Nitrogen incorporated on the oxygen sublattice neighboring titanium incorporated on the hafnium sublattice in monoclinic hafnium dioxide (charge 0, spin 1/2, on the O site with 3 Hf at a mean 2.08 Å, about C1 symmetry, nucleus: Hf with 6 O at 2.04 to 2.24 Å and 1 N at 2.16 Å, 2.16 Å from the atom with the most spin) was studied in DD-PBE0 on HSE06 geometries (remark: hardly checked against measurements for such a metal; this charge is never the stable one; the isotropic part lacks core polarization), where its isotropic ¹⁷⁷Hf hyperfine coupling a equals -18.1 MHz and its axial ¹⁷⁷Hf hyperfine coupling b (A∥ = a + 2b) equals 1.24 MHz. Within r2SCAN+rVV10, the band of the C-C stretch of CH3 bonded to C (mixed with the torsion of OH bonded to Si; the lower in wavenumber of 2 such; one mode per cell) at the reacting site after the step O-HfCl3* + tBuOH → O-HfCl2(OtBu)* + HCl (earlier: HfCl4 binds at O-H and loses Cl as HCl) on alpha-cristobalite SiO2 (101) surface carrying 4.9 × 10¹⁴ single silanols/cm² (lateral cell size 1.6 nm²) (remark: not checked against measurements; the product may have lower forms) is found to have an infrared intensity (per cell, field normal to the surface) of 0.3 km/mol.